Calculated properties

## ZrGeSb (space group P4/nmm), +2% uniaxial strain parallel to [001]
HSE06 results
remark: without LO-TO splitting
highest optical phonon frequency at Γ: 209 1/cm

## Nb2MnVPt4 (space group Cmmm)
GGA-PBEsol results
remark: without LO-TO splitting
highest optical phonon frequency at Γ: 257 1/cm

## MoPt2Au2 (space group P-3m1)
r²SCAN results
remark: without LO-TO splitting
highest optical phonon frequency at Γ: 233 1/cm

## BaCu3Si (space group R3m)
HSE06 results
remark: without LO-TO splitting
highest optical phonon frequency at Γ: 304 1/cm

## CoCu5 (space group P4/mmm), +0.75% uniaxial strain parallel to [001]
MEAM (force field) results
remark: without LO-TO splitting
highest optical phonon frequency at Γ: 220 1/cm

## LaFe2C2 (space group I4/mmm), +4.5% (001) biaxial strain, out-of-plane dimension fixed
r²SCAN results
remark: without LO-TO splitting
highest optical phonon frequency at Γ: 547 1/cm

## ZrNb2Mn (space group Immm)
HSE06 results
remark: without LO-TO splitting
highest optical phonon frequency at Γ: 246 1/cm

## Fe4Co5 (space group I4/mmm)
GGA-PBEsol results
remark: without LO-TO splitting
highest optical phonon frequency at Γ: 284 1/cm